First-principles data

DD-PBE0 on HSE06 geometries run on diamond cubic Si (Fd-3m), Os_i defect, charge 0, spin 1, about Td symmetry, nucleus: Si with 4 Si at 2.35 to 2.36 Å, 8.17 Å from the atom with the most spin, mean of 12 alike (remark: the isotropic part lacks core polarization) finished: Si-29 contact hyperfine constant = -1.74 MHz, anisotropic ²⁹Si hyperfine constant b (A∥ = a + 2b) = -0.20 MHz
DD-PBE0 on HSE06 geometries run on 4H-SiC, N_C-V_C associate, 4H polytype, charge 0, spin 1/2, on the hexagonal site of C and the quasi-cubic site of C, about Cs symmetry, nucleus: Si with 4 C at 1.87 to 1.90 Å, 3.06 Å from the atom with the most spin, mean of 2 alike (remark: rough, as it's sensitive to the k-mesh; the isotropic part lacks core polarization) finished: Si-29 contact hyperfine constant = -5.56 MHz, anisotropic ²⁹Si hyperfine constant b (A∥ = a + 2b) = -2.49 MHz
HSE06 run on beta-Si3N4 (P63/m), Ti on Si's site, charge -2, spin 1, about Cs symmetry, nucleus: Si with 4 N at 1.65 to 1.77 Å, 2.82 Å from the atom with the most spin (remark: the isotropic part lacks core polarization) finished: Si-29 contact hyperfine constant = -8.33 MHz, anisotropic ²⁹Si hyperfine constant b (A∥ = a + 2b) = -0.54 MHz